Relaxed structures from a DFT study of a Si dangling bond (backed by three Si) near the interface of HfSiO4 on Si(001)

They can include metastable forms and reference structures, such as a clean host or a free molecule. Learned potentials proposed many of the starting structures, and made any amorphous part.

A reaction's end (FH4Hf19O88Si123, net moment 1 μB), relaxed in r2SCAN:
235
Lattice="10.8885 0 0 0 10.8885 0 -1.2979 0.0441 32.6726" pbc="T T T"
O 9.242 1.426 0.143
O 1.178 3.891 0.106
O 3.59 6.838 0.064
Si 0.247 5.21 0.44
Si 4.817 5.785 0.422
Si 7.949 8.182 0.509
Si 5.444 10.39 0.504
Si 8.11 2.514 0.619
Si 10.366 0.364 0.691
Si 2.518 7.92 0.713
Si 2.285 2.867 0.768
Si 9.319 4.193 1.729
Si 6.471 1.283 1.765
Si 6.441 6.896 1.766
Si 3.841 4.165 1.896
Si 3.747 9.549 1.871
Si 9.224 9.581 1.887
Si 1.033 1.423 2.069
Si 1.081 6.724 2.05
Si 7.865 5.497 3.083
Si 7.834 0.02 3.244
Si 5.184 2.716 3.163
Si 5.123 8.196 3.239
Si 10.571 8.187 3.241
Si 2.419 0.006 3.276
Si 10.562 2.86 3.291
Si 2.496 5.439 3.373
Si 6.559 4.101 4.512
Si 3.798 1.399 4.578
Si 9.21 1.418 4.585
Si 9.18 6.825 4.557
Si 1.067 9.523 4.615
Si 6.49 9.547 4.608
Si 1.073 4.113 4.681
Si 3.83 6.845 4.667
Si 10.591 0.04 5.929
Si 7.874 2.768 5.95
Si 5.209 5.448 5.939
Si 5.14 0.036 5.956
Si 2.434 2.722 5.983
Si 10.568 5.499 5.957
Si 2.435 8.196 5.992
Si 7.853 8.178 5.955
Si 1.063 1.367 7.337
Si 6.511 1.401 7.302
Si 3.813 4.109 7.297
Si 9.234 4.119 7.329
Si 1.05 6.842 7.319
Si 6.521 6.814 7.346
Si 3.789 9.569 7.345
Si 9.231 9.559 7.286
Si 7.869 0.024 8.646
Si 2.433 5.473 8.642
Si 2.424 0.025 8.714
Si -0.293 2.749 8.687
Si 5.163 2.76 8.665
Si 7.884 5.465 8.713
Si -0.3 8.212 8.663
Si 5.149 8.188 8.695
Si 3.817 1.409 10.03
Si 9.207 1.378 10.026
Si 1.098 4.119 10.024
Si 3.763 6.824 10.042
Si 9.247 6.857 10.043
Si 6.534 9.557 10.04
Si 6.503 4.101 10.063
Si 1.055 9.535 10.056
Si 5.175 0.045 11.385
Si 7.841 2.709 11.418
Si 2.487 2.787 11.386
Si -0.26 5.495 11.371
Si 5.133 5.479 11.406
Si 2.412 8.174 11.43
Si 7.882 8.196 11.422
Si -0.326 10.902 11.377
Si 1.096 1.385 12.631
Si 9.239 4.123 12.662
Si 3.821 9.565 12.719
Si 6.48 1.363 12.847
Si 3.823 4.129 12.828
Si 1.061 6.812 12.825
Si 6.488 6.837 12.765
Si 9.225 9.565 12.802
Si -0.237 2.764 13.928
Si 2.432 0.048 14.006
Si 7.846 5.407 14.044
Si 5.161 8.253 14.14
Si 5.146 2.754 14.242
Si 2.461 5.483 14.204
Si -0.328 8.181 14.168
Si 7.842 10.872 14.211
Si 9.311 1.457 15.295
Si 1.048 4.043 15.419
Si 9.081 6.829 15.435
Si 1.144 9.572 15.406
Si 3.66 1.387 15.507
Si 6.596 4.082 15.579
Si 3.85 6.879 15.55
Si 6.515 9.502 15.686
Si -0.137 0.203 16.61
Si -0.505 5.309 16.586
Si 5.617 5.884 16.716
Si 8.352 2.975 16.797
Si 2.73 8.534 16.824
Si 4.891 10.796 16.825
Si 2.006 2.452 16.889
Si 7.315 7.552 16.89
O 9.355 4.21 17.253
O 0.892 1.283 17.378
O 3.842 9.646 17.527
H 9.971 10.345 17.627
O 0.317 6.188 17.675
O 5.351 0.824 18.111
O 8.199 2.048 18.102
H 5.243 5.53 18.107
O 2.065 8.216 18.287
O 2.371 2.99 18.371
O 7.622 7.545 18.504
Hf 0.573 7.173 19.316
O 3.142 0.648 19.62
Si 4.775 1.004 19.607
O -0.321 0.458 19.84
O 9.903 8.57 19.774
Hf 3.186 9.421 19.893
Hf 8.83 1.729 19.958
Hf 1.508 2.102 19.979
O 9.802 5.891 20.009
O -0.125 3.267 20.147
O 4.147 7.738 20.085
O 5.082 2.452 20.229
O 4.324 5.052 20.248
O 7.502 0.392 20.302
O 1.937 6.258 20.327
O 1.261 9.221 20.346
Hf 8.233 7.296 20.367
O 8.313 3.644 20.452
Si -0.239 9.849 20.511
O 5.193 10.542 20.474
Si 9.704 4.394 20.723
Si 3.509 6.376 20.733
Si 4.233 3.624 21.005
O 2.693 3.173 21.093
O 7.589 8.993 21.276
Si 6.613 10.368 21.443
O 7.036 6.232 21.658
O 1.38 0.953 21.889
O 9.328 1.667 22.109
O 3.162 9.762 22.054
O -0.636 9.91 22.073
O 9.95 4.737 22.298
O 3.618 6.579 22.314
O 9.287 7.366 22.351
O 4.897 3.886 22.496
O 5.728 9.251 22.612
Si 2.661 0.298 22.715
O 6.908 0.575 22.654
O 3.834 1.352 22.916
Si 8.015 1.673 23.124
Si 9.654 6.04 23.226
Hf 7.338 8.009 23.199
Hf -0.187 0.401 23.316
Hf 6.545 5.046 23.327
Hf 4.123 8.196 23.33
O 7.331 3.115 23.369
O 5.729 6.971 23.906
O 2.071 7.996 24.018
O 8.242 5.904 24.058
O 1.848 10.905 24.105
Hf 4.58 2.681 24.19
O 0.036 6.187 24.189
O 8.9 0.998 24.354
O 7.836 9.144 24.665
Si 1.342 6.818 24.881
O 5.692 1.311 25.009
O -0.235 10.021 24.955
O 5.619 4.389 25.163
O 2.443 5.663 25.203
O 3.96 9.206 25.178
O 3.016 3.11 25.318
Hf 1.739 9.433 25.724
Hf 8.862 10.322 25.799
Si 2.532 4.385 26.196
O 0.972 7.675 26.206
Si 5.916 1.104 26.573
Si 4.527 9.278 26.7
O 7.447 0.676 26.92
O -1.05 1.175 26.949
O 1.072 4.264 26.916
O 5.662 8.185 27.075
O 5.051 10.747 27.071
Hf 5.716 4.43 27.205
O 1.202 10.618 27.226
O 5.636 2.501 27.298
O 3.591 4.607 27.436
O 8.982 9.17 27.404
O 3.168 9.108 27.547
O 7.634 4.725 27.72
Si 0.212 0.775 27.821
O 1.144 2.01 28.392
O 5.184 6.155 28.638
Si 5.804 7.66 28.629
Hf 8.411 1.099 28.677
Hf 0.609 4.094 28.765
O 9.578 3.213 28.871
Si 8.478 8.89 28.906
Si 8.66 4.609 28.967
O -0.909 5.619 29.023
O 7.387 7.68 29.005
O 3.559 0.846 29.071
O -0.586 0.309 29.188
O 5.267 3.818 29.534
O 7.846 10.268 29.467
Si 2.322 1.693 29.576
O 1.64 5.718 29.601
O 4.915 8.576 29.602
Hf 3.686 5.045 29.688
Hf 3.352 9.78 29.671
O 7.184 2.081 29.783
O -1.079 8.51 29.817
O 2.415 3.306 29.892
O 1.628 8.77 29.934
O 7.741 4.562 30.313
Si 6.565 3.414 30.419
Hf 0.202 7.013 30.37
O 1.595 0.651 30.597
Hf 0.192 10.096 30.739
O 3.968 5.395 31.578
O 3.854 10.267 31.6
O -0.837 6.025 31.684
H 6.143 8.852 31.94
O 6.126 3.207 31.953
O 0.38 8.423 32.048
O -1.022 10.816 32.049
H 1.684 2.202 32.346
F 7.71 7.11 32.637

A reaction's end (FH4Hf19O88Si123, net moment 1 μB), relaxed in r2SCAN:
235
Lattice="10.8885 0 0 0 10.8885 0 -1.2979 0.0441 32.6726" pbc="T T T"
O 1.18 3.935 0.074
O 3.582 6.824 0.07
O 9.318 1.526 0.186
Si 4.807 5.772 0.447
Si 0.238 5.232 0.456
Si 5.571 10.222 0.46
Si 8.096 2.516 0.629
Si 10.345 0.357 0.681
Si 2.542 7.933 0.733
Si 7.364 8.655 0.689
Si 2.264 2.887 0.754
Si 6.461 1.234 1.735
Si 9.303 4.202 1.736
Si 6.43 6.852 1.816
Si 3.825 4.153 1.91
Si 3.814 9.526 1.887
Si 9.171 9.572 1.859
Si 1.039 1.4 2.047
Si 1.089 6.732 2.058
Si 5.184 2.683 3.14
Si 7.875 5.491 3.109
Si 10.539 8.181 3.214
Si 7.833 0.027 3.26
Si 10.563 2.844 3.276
Si 5.104 8.144 3.295
Si 2.451 10.885 3.253
Si 2.487 5.434 3.388
Si 6.545 4.083 4.503
Si 3.801 1.391 4.579
Si 9.204 1.427 4.592
Si 9.178 6.828 4.57
Si 1.056 9.526 4.577
Si 6.488 9.533 4.615
Si 1.061 4.099 4.679
Si 3.799 6.825 4.712
Si 10.59 0.038 5.918
Si 5.201 5.427 5.948
Si 5.137 0.025 5.96
Si 2.431 2.714 5.98
Si 7.863 2.769 5.956
Si 10.562 5.491 5.958
Si 2.401 8.199 5.994
Si 7.85 8.176 5.968
Si 1.06 1.359 7.334
Si 6.506 1.393 7.305
Si 3.806 4.094 7.305
Si 9.224 4.118 7.333
Si 1.035 6.836 7.327
Si 6.516 6.802 7.347
Si 3.775 9.563 7.342
Si 9.234 9.558 7.287
Si 7.869 0.019 8.647
Si 2.428 5.468 8.643
Si 2.418 0.02 8.716
Si -0.299 2.743 8.683
Si 5.158 2.748 8.671
Si 7.878 5.461 8.721
Si -0.309 8.206 8.671
Si 5.138 8.18 8.691
Si 3.811 1.401 10.035
Si 9.203 1.374 10.027
Si 1.091 4.114 10.023
Si 3.758 6.818 10.044
Si 6.527 9.55 10.036
Si 6.497 4.094 10.067
Si 9.239 6.853 10.05
Si 1.05 9.529 10.059
Si 5.172 0.038 11.386
Si 7.837 2.704 11.42
Si 2.481 2.783 11.386
Si -0.265 5.491 11.372
Si 5.128 5.473 11.408
Si 2.408 8.168 11.432
Si 7.874 8.193 11.425
Si -0.33 10.897 11.378
Si 1.092 1.381 12.632
Si 9.235 4.118 12.664
Si 3.819 9.558 12.721
Si 6.477 1.357 12.847
Si 3.818 4.124 12.829
Si 1.057 6.808 12.827
Si 6.483 6.833 12.768
Si 9.22 9.561 12.803
Si -0.24 2.759 13.929
Si 2.43 0.044 14.006
Si 7.844 5.404 14.045
Si 5.158 8.249 14.143
Si 5.143 2.749 14.242
Si 2.458 5.479 14.206
Si -0.332 8.178 14.168
Si 7.839 10.868 14.213
Si 9.309 1.454 15.296
Si 1.045 4.04 15.419
Si 9.079 6.826 15.436
Si 1.141 9.57 15.407
Si 3.658 1.382 15.506
Si 6.593 4.078 15.579
Si 3.848 6.875 15.552
Si 6.513 9.498 15.688
Si -0.137 0.202 16.612
Si -0.507 5.305 16.587
Si 5.615 5.879 16.718
Si 8.35 2.973 16.796
Si 2.729 8.531 16.823
Si 4.89 10.794 16.826
Si 2.007 2.45 16.887
Si 7.313 7.548 16.89
O 9.353 4.208 17.256
O 0.892 1.281 17.382
O 3.84 9.645 17.532
H 9.971 10.344 17.629
O 0.318 6.182 17.677
O 5.351 0.824 18.111
O 8.195 2.046 18.101
H 5.242 5.525 18.11
O 2.067 8.211 18.288
O 2.376 2.989 18.369
O 7.622 7.542 18.505
Hf 0.577 7.167 19.316
O 3.146 0.647 19.623
Si 4.778 1.004 19.608
O -0.316 0.455 19.838
O 9.908 8.567 19.774
Hf 3.189 9.418 19.884
Hf 8.835 1.728 19.952
Hf 1.511 2.101 19.973
O 9.804 5.888 20.01
O -0.123 3.265 20.144
O 4.151 7.736 20.087
O 5.086 2.45 20.234
O 7.511 0.389 20.302
O 4.33 5.049 20.254
O 1.941 6.254 20.329
O 1.266 9.219 20.347
Hf 8.236 7.294 20.365
O 8.315 3.641 20.452
Si -0.234 9.847 20.508
O 5.2 10.541 20.472
Si 9.706 4.391 20.722
Si 3.513 6.374 20.736
Si 4.235 3.622 21.01
O 2.694 3.172 21.091
O 7.596 8.991 21.275
Si 6.62 10.368 21.441
O 7.039 6.231 21.661
O 1.385 0.952 21.886
O 9.334 1.668 22.104
O 3.171 9.763 22.051
O -0.631 9.909 22.071
O 9.953 4.733 22.297
O 3.624 6.579 22.316
O 9.291 7.364 22.351
O 4.896 3.884 22.503
O 5.737 9.251 22.611
Si 2.667 0.298 22.71
O 6.913 0.576 22.653
O 3.834 1.359 22.917
Si 8.019 1.677 23.117
Si 9.657 6.037 23.224
Hf 7.344 8.006 23.197
Hf -0.179 0.403 23.309
Hf 6.546 5.045 23.329
Hf 4.132 8.199 23.325
O 7.334 3.115 23.371
O 5.735 6.971 23.906
O 2.084 7.998 24.021
O 8.246 5.901 24.058
O 1.854 10.902 24.099
Hf 4.57 2.683 24.201
O 0.043 6.188 24.183
O 8.904 1.002 24.347
O 7.843 9.14 24.669
Si 1.343 6.823 24.88
O 5.668 1.299 25.017
O -0.231 10.025 24.951
O 5.618 4.387 25.169
O 2.445 5.67 25.206
O 3.984 9.222 25.169
O 3.008 3.118 25.331
Hf 1.761 9.433 25.719
Hf 8.868 10.332 25.779
Si 2.531 4.398 26.206
O 0.966 7.684 26.199
Si 5.916 1.104 26.58
Si 4.538 9.272 26.697
O 7.469 0.721 26.902
O -1.014 1.211 26.92
O 1.071 4.291 26.933
O 5.658 8.161 27.07
O 5.094 10.725 27.101
Hf 5.706 4.43 27.213
O 1.241 10.655 27.193
O 5.616 2.5 27.299
O 3.59 4.624 27.445
O 8.981 9.213 27.413
O 3.168 9.098 27.524
O 7.629 4.728 27.728
Si 0.242 0.792 27.798
O 1.153 2.03 28.393
Hf 8.466 1.171 28.621
Si 5.802 7.658 28.631
O 5.194 6.152 28.66
Hf 0.614 4.111 28.78
O 9.571 3.212 28.862
Si 8.482 8.907 28.904
Si 8.65 4.612 28.977
O 7.387 7.707 29.008
O -0.577 0.301 29.147
O 3.537 0.834 29.104
O -0.915 5.615 29.054
O 5.26 3.812 29.536
O 7.847 10.307 29.453
Si 2.312 1.706 29.596
O 1.627 5.729 29.64
O 4.922 8.583 29.601
O 7.201 2.094 29.734
Hf 3.688 5.05 29.714
Hf 3.34 9.763 29.688
O -1.097 8.524 29.832
O 2.417 3.32 29.898
O 1.587 8.78 29.896
O 7.733 4.555 30.322
Si 6.56 3.398 30.416
Hf 0.188 7.035 30.403
O 1.538 0.713 30.623
H 6.956 10.531 30.622
Hf 0.191 10.121 30.745
F 6.403 10.738 31.395
O 3.97 5.386 31.601
O 3.688 10.176 31.615
O -0.934 6.107 31.722
O 6.122 3.181 31.942
O -1.094 10.799 32.008
O 0.412 8.45 32.059
H 1.681 2.243 32.334

A reaction's end (FH4Hf19O88Si123, net moment 1 μB), relaxed in r2SCAN:
235
Lattice="10.8885 0 0 0 10.8885 0 -1.2979 0.0441 32.6726" pbc="T T T"
O 1.192 3.933 0.082
O 3.58 6.822 0.08
O 9.241 1.441 0.156
Si 4.807 5.771 0.435
Si 5.579 10.27 0.44
Si 0.258 5.238 0.459
H 10.04 8.426 0.486
Si 8.101 2.518 0.629
Si 7.332 8.637 0.633
Si 10.381 0.384 0.666
Si 2.271 2.874 0.746
Si 2.536 7.936 0.724
Si 9.39 9.319 1.555
Si 6.476 1.24 1.745
Si 9.326 4.196 1.731
Si 6.42 6.848 1.823
Si 3.846 4.135 1.893
Si 3.82 9.539 1.859
Si 1.04 1.423 2.066
Si 1.113 6.724 2.079
Si 7.887 5.485 3.101
Si 7.84 0.017 3.246
Si 5.195 2.68 3.154
Si 2.454 10.885 3.245
Si 10.574 2.858 3.292
Si 5.106 8.156 3.285
Si 10.573 8.157 3.264
Si 2.518 5.414 3.38
Si 6.565 4.078 4.503
Si 3.809 1.38 4.579
Si 9.226 1.401 4.575
Si 9.188 6.81 4.583
Si 1.081 9.524 4.593
Si 6.513 9.521 4.605
Si 1.084 4.101 4.688
Si 3.819 6.819 4.701
Si 10.609 0.031 5.924
Si 7.88 2.748 5.946
Si 5.22 5.425 5.946
Si 5.156 0.018 5.952
Si 2.445 2.706 5.985
Si 10.579 5.483 5.969
Si 2.425 8.187 5.997
Si 7.863 8.164 5.972
Si 1.073 1.355 7.34
Si 6.52 1.384 7.301
Si 3.822 4.091 7.302
Si 9.241 4.1 7.331
Si 1.052 6.832 7.33
Si 9.249 9.55 7.286
Si 3.797 9.553 7.341
Si 6.529 6.795 7.353
Si 7.882 0.011 8.646
Si 2.443 5.461 8.645
Si 2.434 0.011 8.714
Si -0.285 2.735 8.69
Si 5.173 2.743 8.668
Si 7.894 5.449 8.717
Si -0.294 8.201 8.673
Si 5.153 8.173 8.696
Si 3.825 1.394 10.032
Si 9.215 1.365 10.03
Si 1.105 4.108 10.025
Si 3.77 6.811 10.046
Si 9.253 6.844 10.048
Si 6.542 9.543 10.038
Si 6.51 4.087 10.066
Si 1.065 9.523 10.06
Si 5.184 0.032 11.385
Si 7.849 2.696 11.421
Si 2.495 2.776 11.386
Si -0.252 5.484 11.373
Si 5.141 5.466 11.408
Si 2.419 8.162 11.434
Si 7.887 8.184 11.424
Si -0.317 10.89 11.379
Si 1.103 1.376 12.631
Si 9.246 4.113 12.663
Si 3.829 9.554 12.721
Si 6.487 1.351 12.848
Si 3.83 4.118 12.829
Si 1.068 6.802 12.828
Si 6.493 6.827 12.768
Si 9.232 9.553 12.803
Si -0.23 2.754 13.928
Si 2.44 0.039 14.006
Si 7.853 5.399 14.045
Si 5.167 8.243 14.144
Si 5.152 2.743 14.242
Si 2.469 5.473 14.206
Si -0.322 8.171 14.169
Si 7.848 10.861 14.211
Si 9.317 1.448 15.293
Si 1.053 4.036 15.419
Si 9.085 6.821 15.436
Si 1.15 9.564 15.405
Si 3.665 1.379 15.507
Si 6.602 4.074 15.578
Si 3.855 6.871 15.554
Si 6.52 9.495 15.688
Si -0.131 0.195 16.608
Si -0.499 5.302 16.587
Si 5.623 5.874 16.718
Si 8.357 2.967 16.794
Si 2.735 8.528 16.826
Si 4.895 10.792 16.827
Si 2.011 2.446 16.888
Si 7.319 7.545 16.891
O 9.362 4.201 17.252
O 0.897 1.274 17.373
O 3.848 9.641 17.527
H 9.978 10.335 17.624
O 0.322 6.182 17.675
O 5.352 0.824 18.11
O 8.198 2.039 18.096
H 5.249 5.518 18.109
O 2.067 8.213 18.287
O 2.372 2.987 18.369
O 7.623 7.542 18.504
Hf 0.572 7.171 19.315
O 3.142 0.649 19.617
Si 4.774 1.006 19.607
O -0.323 0.457 19.835
O 9.903 8.57 19.772
Hf 3.185 9.423 19.896
Hf 8.829 1.727 19.955
Hf 1.507 2.104 19.98
O 9.801 5.892 20.007
O -0.125 3.269 20.145
O 4.144 7.739 20.095
O 5.081 2.453 20.23
O 7.5 0.392 20.3
O 4.324 5.052 20.251
O 1.934 6.256 20.327
O 1.26 9.221 20.344
O 8.311 3.643 20.441
Hf 8.232 7.297 20.371
Si -0.24 9.85 20.509
O 5.191 10.543 20.472
Si 9.701 4.394 20.719
Si 3.506 6.374 20.738
Si 4.233 3.625 21.009
O 2.692 3.177 21.091
O 7.591 8.996 21.276
Si 6.611 10.37 21.443
O 7.035 6.231 21.657
O 1.377 0.956 21.883
O 9.324 1.67 22.101
O 3.161 9.77 22.052
O -0.637 9.913 22.07
O 9.942 4.736 22.295
O 3.61 6.572 22.319
O 9.286 7.368 22.35
O 4.893 3.888 22.501
O 5.729 9.254 22.607
Si 2.657 0.306 22.713
O 6.903 0.582 22.651
O 3.825 1.363 22.918
Si 8.011 1.681 23.118
Si 9.651 6.04 23.223
Hf 7.339 8.014 23.203
Hf -0.192 0.406 23.314
Hf 6.542 5.049 23.329
Hf 4.122 8.2 23.321
O 7.333 3.125 23.365
O 5.728 6.976 23.901
O 2.07 8.005 24.014
O 8.24 5.91 24.058
O 1.841 10.913 24.1
Hf 4.56 2.692 24.201
O 0.039 6.186 24.179
O 8.896 1.009 24.348
O 7.831 9.154 24.666
Si 1.336 6.829 24.876
O 5.669 1.319 25.015
O -0.245 10.034 24.952
O 3.969 9.228 25.148
O 5.613 4.391 25.168
O 2.442 5.681 25.207
O 2.998 3.126 25.33
Hf 1.74 9.443 25.72
Hf 8.856 10.339 25.797
Si 2.522 4.407 26.205
O 0.953 7.689 26.195
Si 5.906 1.108 26.579
Si 4.525 9.272 26.674
O 7.446 0.705 26.916
O -1.057 1.204 26.938
O 1.061 4.305 26.928
O 5.635 8.15 27.036
O 5.076 10.725 27.074
Hf 5.706 4.433 27.213
O 1.201 10.649 27.207
O 5.612 2.504 27.304
O 3.583 4.625 27.444
O 8.983 9.203 27.411
O 3.144 9.122 27.494
O 7.623 4.728 27.735
Si 0.208 0.802 27.803
O 1.139 2.04 28.373
Si 5.793 7.668 28.605
Hf 8.41 1.12 28.674
O 5.185 6.159 28.651
Hf 0.6 4.116 28.775
O 9.572 3.229 28.885
Si 8.466 8.914 28.908
O 3.562 0.874 29.024
Si 8.647 4.621 28.985
O 7.377 7.703 28.971
O -0.923 5.634 29.054
O -0.585 0.328 29.17
Si 2.328 1.716 29.541
O 5.252 3.824 29.546
O 4.884 8.608 29.528
O 7.843 10.294 29.471
O 1.623 5.734 29.635
Hf 3.334 9.808 29.639
Hf 3.682 5.064 29.698
O 7.179 2.096 29.785
O -1.094 8.529 29.826
O 2.412 3.323 29.883
O 1.612 8.776 29.907
O 7.727 4.573 30.33
Si 6.552 3.421 30.428
Hf 0.183 7.038 30.388
O 1.611 0.659 30.555
Hf 0.2 10.119 30.719
O 3.967 5.393 31.594
O 3.839 10.267 31.552
O -0.913 6.103 31.725
F 6.404 8.177 31.819
O 6.116 3.209 31.963
O -0.974 10.925 32.012
O 0.411 8.458 32.056
H 1.655 2.205 32.318

A reaction's end (FH4Hf19O88Si123, net moment 1 μB), relaxed in r2SCAN:
235
Lattice="10.8885 0 0 0 10.8885 0 -1.2979 0.0441 32.6726" pbc="T T T"
O 9.249 1.444 0.14
O 1.222 3.94 0.076
O 3.596 6.836 0.06
Si 4.829 5.79 0.431
Si 0.268 5.23 0.459
Si 5.606 10.29 0.459
Si 8.113 2.52 0.632
Si 10.358 0.365 0.687
Si 2.553 7.941 0.724
Si 7.389 8.723 0.694
Si 2.298 2.891 0.761
Si 9.338 4.201 1.727
Si 6.478 1.272 1.765
Si 6.454 6.894 1.782
Si 3.851 4.175 1.91
Si 3.83 9.553 1.856
Si 9.202 9.588 1.879
Si 1.043 1.428 2.05
Si 1.107 6.743 2.059
Si 7.89 5.51 3.076
Si 2.459 0.01 3.237
Si 5.194 2.712 3.157
Si 10.559 8.186 3.223
Si 7.853 0.044 3.269
Si 10.576 2.86 3.29
Si 5.119 8.165 3.272
Si 2.504 5.445 3.388
Si 6.566 4.112 4.498
Si 3.806 1.402 4.575
Si 9.219 1.442 4.604
Si 9.187 6.832 4.563
Si 1.074 9.54 4.576
Si 6.497 9.547 4.609
Si 1.077 4.116 4.684
Si 3.816 6.848 4.699
Si 10.605 0.048 5.92
Si 5.214 5.449 5.942
Si 5.146 0.038 5.955
Si 2.441 2.725 5.982
Si 7.875 2.79 5.955
Si 10.572 5.504 5.959
Si 2.417 8.212 5.992
Si 7.859 8.185 5.96
Si 1.071 1.371 7.337
Si 6.514 1.409 7.299
Si 3.82 4.11 7.298
Si 9.236 4.131 7.336
Si 6.527 6.817 7.346
Si 1.046 6.851 7.323
Si 3.787 9.576 7.341
Si 9.244 9.567 7.281
Si 7.877 0.03 8.639
Si 2.438 5.479 8.639
Si 2.428 0.03 8.716
Si -0.29 2.754 8.685
Si 5.167 2.761 8.668
Si 7.887 5.473 8.721
Si -0.3 8.217 8.669
Si 5.148 8.192 8.69
Si 3.821 1.413 10.033
Si 9.21 1.383 10.025
Si 1.101 4.125 10.021
Si 3.766 6.828 10.041
Si 9.248 6.864 10.049
Si 6.537 9.562 10.033
Si 6.505 4.105 10.066
Si 1.059 9.539 10.058
Si -0.324 0.017 11.377
Si 5.179 0.047 11.384
Si 7.844 2.712 11.418
Si 2.488 2.792 11.385
Si -0.258 5.499 11.371
Si 5.134 5.482 11.406
Si 2.415 8.177 11.43
Si 7.881 8.203 11.423
Si 1.098 1.389 12.63
Si 9.242 4.125 12.662
Si 3.825 9.567 12.718
Si 6.483 1.365 12.847
Si 3.824 4.132 12.828
Si 1.063 6.815 12.825
Si 6.489 6.841 12.765
Si 9.226 9.569 12.802
Si -0.235 2.765 13.929
Si 2.435 0.05 14.004
Si 7.848 5.41 14.042
Si 5.162 8.255 14.141
Si 5.147 2.755 14.242
Si 2.462 5.484 14.205
Si -0.327 8.184 14.167
Si 7.844 10.874 14.212
Si 9.314 1.459 15.296
Si 1.049 4.044 15.42
Si 9.082 6.83 15.433
Si 1.146 9.574 15.404
Si 3.662 1.387 15.507
Si 3.851 6.88 15.55
Si 6.598 4.082 15.577
Si 6.517 9.503 15.687
Si -0.134 0.204 16.611
Si -0.505 5.309 16.584
Si 5.618 5.883 16.715
Si 8.353 2.975 16.797
Si 2.731 8.533 16.823
Si 4.891 10.795 16.825
Si 2.009 2.453 16.89
Si 7.316 7.551 16.888
O 9.356 4.211 17.254
O 0.894 1.283 17.383
O 3.843 9.645 17.529
H 9.974 10.344 17.625
O 0.317 6.187 17.674
O 5.351 0.822 18.112
O 8.198 2.049 18.103
H 5.244 5.53 18.107
O 2.067 8.212 18.287
O 2.375 2.989 18.373
O 7.622 7.541 18.502
Hf 0.573 7.169 19.314
O 3.141 0.643 19.62
Si 4.774 0.999 19.608
O -0.324 0.453 19.839
O 9.902 8.565 19.773
Hf 3.185 9.414 19.888
Hf 8.828 1.725 19.957
Hf 1.506 2.096 19.973
O 9.802 5.886 20.008
O -0.127 3.26 20.144
O 4.146 7.731 20.088
O 5.081 2.446 20.232
O 7.501 0.387 20.302
O 4.322 5.045 20.25
O 1.935 6.252 20.326
O 1.26 9.217 20.344
Hf 8.233 7.29 20.363
O 8.311 3.639 20.455
Si -0.24 9.844 20.509
O 5.192 10.536 20.472
Si 9.704 4.389 20.721
Si 3.507 6.369 20.734
Si 4.228 3.617 21.006
O 2.688 3.166 21.092
O 7.587 8.986 21.273
Si 6.612 10.361 21.441
O 7.034 6.223 21.656
O 1.377 0.945 21.887
O 9.326 1.661 22.109
O 3.161 9.756 22.052
O -0.638 9.903 22.071
O 9.953 4.73 22.296
O 3.614 6.57 22.315
O 9.284 7.359 22.35
O 4.891 3.879 22.498
O 5.727 9.243 22.61
Si 2.658 0.291 22.712
O 6.906 0.566 22.654
O 3.829 1.347 22.914
Si 8.012 1.665 23.124
Si 9.651 6.032 23.224
Hf 7.335 8 23.195
Hf -0.189 0.393 23.315
Hf 6.542 5.038 23.321
Hf 4.121 8.19 23.326
O 7.325 3.105 23.372
O 5.727 6.96 23.902
O 2.07 7.991 24.017
O 8.239 5.893 24.055
O 1.848 10.896 24.102
Hf 4.572 2.672 24.192
O 0.031 6.184 24.189
O 8.897 0.988 24.353
O 7.833 9.13 24.666
Si 1.337 6.814 24.879
O 5.675 1.295 25.011
O -0.237 10.012 24.953
O 5.612 4.38 25.164
O 2.437 5.657 25.199
O 3.969 9.195 25.176
O 3.01 3.106 25.323
Hf 1.746 9.426 25.724
Hf 8.861 10.31 25.794
Si 2.526 4.385 26.197
O 0.968 7.671 26.204
Si 5.908 1.09 26.574
Si 4.527 9.26 26.703
O 7.444 0.67 26.915
O -1.054 1.17 26.947
O 1.068 4.271 26.926
O 5.658 8.163 27.081
O 5.056 10.728 27.083
Hf 5.7 4.418 27.2
O 1.215 10.634 27.207
O 5.625 2.49 27.296
O 3.587 4.613 27.435
O 8.981 9.166 27.407
O 3.161 9.093 27.539
O 7.625 4.709 27.718
Si 0.215 0.774 27.813
O 1.134 2.014 28.393
Si 5.806 7.647 28.639
Hf 8.415 1.077 28.668
O 5.192 6.139 28.655
Hf 0.608 4.094 28.773
O 9.572 3.201 28.874
Si 8.661 4.593 28.947
Si 8.48 8.88 28.908
O -0.92 5.609 29.04
O 7.394 7.663 29.004
O 3.54 0.844 29.068
O -0.582 0.29 29.175
O 5.247 3.797 29.535
O 7.844 10.257 29.467
Si 2.311 1.696 29.579
O 1.627 5.721 29.622
O 4.92 8.568 29.608
Hf 3.676 5.049 29.7
Hf 3.36 9.778 29.682
O 7.187 2.073 29.769
O -1.077 8.503 29.821
O 2.409 3.311 29.887
O 1.625 8.774 29.938
O 7.721 4.552 30.305
Si 6.534 3.376 30.413
Hf 0.198 7.024 30.401
O 1.569 0.68 30.611
Hf 0.198 10.105 30.747
H 7.41 5.771 31.314
O 3.958 5.379 31.585
O 3.835 10.285 31.576
O -0.92 6.074 31.705
O 6.126 3.199 31.952
F 7.059 6.343 31.989
O -1.041 10.812 32.039
O 0.394 8.429 32.061
H 1.71 2.228 32.347
